DFT results

Formula; Method; Remark; Standard deviation over sites of the Fermi level, counted upwards from the conduction band minimum, at which the ion takes two electrons and parts into a neutral O vacancy and a distant ion (charge +1) [eV]
fluorine incorporated in place of oxygen in a low-density amorphous InGaZnO4 network (mass density 4.75 g/cm³); r2SCAN; "a learned potential made the glass; not checked against measurements"; 0.22